Simulation summary

1. Ir(111) with one fcc-bound O atom per four top-layer Ir atoms (2×2 periodicity), surface Ir atom (bonded to O and 9 Ir, and to Ga of the adsorbate; 1.2 Å below the adsorbate-free surface's top heavy atom; one of 3 alike) beside reacted GaMe3 (split into CH3Ga (on Ir) and 2 × CH3 (on Ir)), areal coverage of 0.98 per square nanometer: r²SCAN on r²SCAN+rVV10 geometries (remark: other products may be lower) Bader effective charge of iridium in the ground state 0.06 e, Bader charge on core-ionised Ir, counting the hole's positive charge -0.09 e